With r2SCAN, we obtain for an O atom (bonded to 2 In and 2 Zn; 2.81 Å from the defect) at an O vacancy holding one H (charge -1; as H on metal; the missing O was bonded to 1 Ga and 2 Zn; nearest metals Ga at 1.8 Å, Zn at 2.1 Å, Zn at 2.6 Å, In at 2.9 Å and Ga at 3.1 Å) in amorphous InGaZnO4 of low density (5.53 g/cm³) (remark: such values missed their lab check; a learned potential made the glass; the structure isn't a minimum in HSE06; it may ionize in a larger cell; metals trap two of the electrons, and in HSE06 such forms are almost never as stable as charge +1; includes a lasting rearrangement of the glass) a ¹⁷O NMR quadrupolar coupling parameter C_Q of -1.95 MHz and an EFG asymmetry parameter η of 0.19.